- diamond(111), with one H on each top C atom, after adsorbing 2.3 H per nm², 0.88 nm² cell: r2SCAN+rVV10 (remark: a rebuilt layer, which a real surface needn't reach; this method missed its lab check on level shifts) VBM of the upper half of the slab vs. vacuum -3.76 eV, E$_{CBM}$ − E$_{vac}$ for the slab's top half -0.72 eV
- (001) surface of monoclinic WO$_3$, bare at first, after ligand exchange of 1.8 O per nm² at a ratio of 2 Br per O, 1.08 nm² cell: HSE06//r2SCAN+rVV10 VBM of the upper half of the slab vs. vacuum -7.89 eV, E$_{CBM}$ − E$_{vac}$ for the slab's top half -6.37 eV
- GaN(0001) with every outermost Ga singly capped (OH:H$_2$O = 3:1), after adsorptive uptake of 3.8 HCl nm⁻², 1.05 nm² cell: r2SCAN+rVV10 (remark: a rebuilt layer, which a real surface needn't reach; the polar slab has an unscreened field; the starting surface has a lower form) VBM of the upper half of the slab vs. vacuum -6.91 eV, E$_{CBM}$ − E$_{vac}$ for the slab's top half -3.30 eV
- Ge(110), with one H on each top Ge atom, after adsorbing 2.9 HCl per nm², 1.36 nm² cell: HSE06//r2SCAN+rVV10 (remark: a rebuilt layer, which a real surface needn't reach; r2SCAN+rVV10 missed its lab check on level shifts) VBM of the upper half of the slab vs. vacuum -5.41 eV, E$_{CBM}$ − E$_{vac}$ for the slab's top half -3.81 eV
- fluorinated m-ZrO$_2$ (001) surface, bridging F density 7.5 nm⁻², following replacement of 5.6 O nm⁻² at 2 F per O, 1.07 nm² cell: r2SCAN+rVV10 VBM of the upper half of the slab vs. vacuum -9.50 eV, E$_{CBM}$ − E$_{vac}$ for the slab's top half -4.97 eV
- initially clean Si(100)-p(2×2) with buckled dimers after adsorption of 6.8 HBr molecules per nm², 1.18 nm² cell: HSE06//r2SCAN+rVV10 (remark: a rebuilt layer, which a real surface needn't reach; r2SCAN+rVV10 missed its lab check on level shifts) VBM of the upper half of the slab vs. vacuum -6.24 eV, E$_{CBM}$ − E$_{vac}$ for the slab's top half -4.18 eV
- InP(110) surface carrying 10.9 adsorbed hydrogen atoms per nm², with no adsorbates beforehand, 1.47 nm² cell: r2SCAN+rVV10 (remark: a rebuilt layer, which a real surface needn't reach; this method missed its lab check on level shifts) VBM of the upper half of the slab vs. vacuum -4.67 eV, E$_{CBM}$ − E$_{vac}$ for the slab's top half -2.75 eV
- initially bare α-Al2O3(1-102), after replacing 0.8 O per nm² by S, 1.22 nm² cell: HSE06//r2SCAN+rVV10 VBM of the upper half of the slab vs. vacuum -6.41 eV, E$_{CBM}$ − E$_{vac}$ for the slab's top half -1.75 eV
- β-Si$_3$N$_4$(10-10) bearing 4.5 NH$_2$ and 4.5 NH per nm², following the adsorption of 6.0 HF per nm², 1.32 nm² cell: r2SCAN+rVV10 VBM of the upper half of the slab vs. vacuum -4.46 eV, E$_{CBM}$ − E$_{vac}$ for the slab's top half -0.46 eV
- hexagonal La$_2$O$_3$(0001), originally bare, after O-to-Cl substitution of 3.3 O per nm² at 2 Cl per replaced O, 1.20 nm² cell: HSE06//r2SCAN+rVV10 (remark: a rebuilt layer, which a real surface needn't reach) VBM of the upper half of the slab vs. vacuum -8.09 eV, E$_{CBM}$ − E$_{vac}$ for the slab's top half -3.25 eV
- hydroxylated β-Ga2O3(010), with 5.8 terminal OH and 5.8 bridging OH per nm², after adsorbing 2.9 HF per nm², 1.37 nm² cell: r2SCAN+rVV10 (remark: the starting surface has a lower form) VBM of the upper half of the slab vs. vacuum -6.96 eV, E$_{CBM}$ − E$_{vac}$ for the slab's top half -3.42 eV
- a rearranged form of hydroxylated tetragonal SrTiO3(001), SrO-ended, with OH that bridge two Sr and lattice OH, after adsorbing 0.8 HF per nm², 1.21 nm² cell: HSE06//r2SCAN+rVV10 (remark: a rebuilt layer, which a real surface needn't reach) VBM of the upper half of the slab vs. vacuum -5.72 eV, E$_{CBM}$ − E$_{vac}$ for the slab's top half -1.96 eV